Computed values

compound & space group & case & method & remark & total magnetic moment per atom [μB per atom] \\
\hline
Na2ZnCuF6 & Amm2 & - & hybrid DFT (HSE06) & - & 0.10 \\
Fe2Co2Ge & R-3m & (0001) surface, 8.2 Å film & WC & - & 1.58 \\
Fe3Pt2 & - & film with its surfaces parallel to the (001) planes, about 9 Å thick ({100} on the underlying cubic axes), with Co for the outermost Fe & DFT (LDA) & - & 1.47 \\
inverse trirutile Cr2WO6 & P42/mnm & (100) surface, 4.6 Å film & DFT-PBEsol & not the ground state & 0.67 \\
Sr2CoWO6 & I4/m & (100) surface, 8.3 Å film & HISS & not the ground state & 0.30 \\
TiMnO4(001) surface & P2/c & 9.7 Å film & DFT-PBEsol & not the ground state & 0.50 \\
Gd2CCl(11-20) surface & R-3m & 3.6 Å film & hybrid DFT (HSE06) & - & 3.75 \\
DyCo2Si2(100) surface & I4/mmm & 3.8 Å film & DFT-PBEsol & - & 0.93 \\
Rh2Ni3 & - & film with its surfaces parallel to the (001) planes, about 13 Å thick ({110} on the underlying cubic axes), with Cu for the outermost Ni & hybrid DFT (HSE06) & - & 0.79 \\
NiAg2Cu4 & R3m & (11-20) surface, 5.3 Å film & DFT-PBEsol & - & 0.05 \\
IrRhCoCu(11-20) surface & P3m1 & 7.9 Å film & DFT-PBEsol & - & 0.63 \\
CsNiI3(10-10) surface & P63/mmc & 20.5 Å film & r2SCAN+rVV10 & not the ground state & 0.40 \\
Mn5Ga6 & Immm & - & BEEF-vdW & - & 1.22 \\
TbSeO3Cl(010) surface & Pnma & 3.5 Å film & DFT-PBEsol & - & 1.00 \\
MnRu3In4Sn4 & P4 & - & BEEF-vdW & - & 0.21 \\
Cs2KCr3Te6 & C2/m & - & DFT-PBEsol & - & 0.75 \\
Fe7Si(100) surface & I4/mmm & 5.9 Å film & HISS & doubtful: the cells may be in different spin or electronic states, so their differences needn't come from the stated change & 2.53 \\
Mn2TiSe4 & Cm & (010) surface, 8.7 Å film & r2SCAN+rVV10 & - & 1.43 \\
TlFeBr4 & Pnna & - & hybrid DFT (HSE06) & not the ground state & 0.83 \\
Ti2TaMn3 & P4/mmm & (110) surface, 8.4 Å film & WC & doubtful & 0.55 \\
CoFe(110) surface & Pm-3m & 5.9 Å film & TM & - & 2.27 \\
Hf2Co6B(111) surface & Fm-3m & 4.3 Å film & DFT-PBEsol & - & 0.46 \\
Ru2Co5 & - & film with its surfaces parallel to the (0001) planes, about 14 Å thick ({111} on the underlying cubic axes) & DFT-PBEsol & - & 1.10 \\
CeTiGe(100) surface & P4/nmm & 8.0 Å film & PBEsol+SOC & - & 0.30 \\
TiAu3Zn2(110) surface & P4/mmm & 8.6 Å film & WC & - & 0.18 \\
MnNiGe(001) surface & Pnma & 14.0 Å film & hybrid DFT (HSE06) & - & 1.24 \\
CrFe2Al(110) surface & P4/mmm & 7.8 Å film & DFT (r2SCAN) & doubtful & 0.69 \\
K2PuCl6(001) surface & C2/m & 12.0 Å film & hybrid DFT (HSE06) & - & 0.44 \\
LuVO3 perovskite(100) surface & - & 11.1 Å film & DFT (r2SCAN) & - & 0.40 \\
Heusler NbCo2Ga(110) surface & - & 8.3 Å film & DFT-PBEsol & - & 0.07 \\
FeCo5Al4 & - & film with its surfaces parallel to the (110) planes, about 8 Å thick, with Ga for the outermost Al & vdW-DF2 & - & 0.49 \\
Ti3Ga & - & film with its surfaces parallel to the (111) planes, about 9 Å thick, with Au for the outermost Ga & DFT (r2SCAN) & - & 0.33 \\